First-principles data

AlTa in P-6m2 was studied in PET-OMat-S (machine-learned potential), where its volume equals 17.2 Å³/atom.

Within PET-OMat-S (machine-learned potential), Na2TaNbO6 in R3 (+1.5% biaxial strain in the (0001) plane) is found to have a lowest optical phonon at the zone centre (negative if imaginary) of 132.4 cm⁻¹.

Al₄ZnCdO₈ in F-43m was studied in PBEsol, where its shear modulus (Hill average) equals 81.43 GPa, its Young's modulus (Hill average) equals 214.3 GPa, its elastic constant C11 equals 262.1 GPa, its elastic constant C12 equals 160.3 GPa and its elastic constant C44 equals 111.6 GPa.

defect chalcopyrite Al₂HgSe₄ ((110)-plane biaxial strain: +3%) was studied in PBEsol (remark: without LO-TO splitting), where its highest zone-center phonon equals 361 cm-1.

BSbO₄ in P3₁21 was studied in PBE (remark: without LO-TO splitting), where its highest zone-center phonon equals 1009 cm-1.

Within PET-MAD-S 1.6 (machine-learned potential), SiGe₅ in P2₁ is found to have a bulk modulus of 60 GPa.

In₁₄CoMn₆Tm₉ in Fm-3m was studied in PBE, where its lattice constant a equals 14.05 Å.

Within TPSS, WS3 in Pm-3m is found to have a formation energy of 0.06 eV/atom.

Within PBEsol, Th2Ge in I4/mcm is found to have a volume of 26.7 Å³/atom.

LaYSiGeO₇ in P1 (+3.6% equibiaxial strain in (010), other strain components zero) was studied in PBEsol, where its energy relative to the unstrained cell equals 28.55 meV/atom and its mean in-plane stress, positive in tension equals 8.349 GPa.

Within PBEsol, marcasite-type ruthenium diphosphide ((100)-plane biaxial strain: -1.5%) is found to have a longest distance from Ru to its first shell of neighbours of 2.355 Å and a strain normal to the (100) plane of 1.007 %.

ZnCu₇ in P2/m ((001)-plane biaxial strain: +0.8%) was studied in PBE, where its volume equals 12.4 Å³/atom.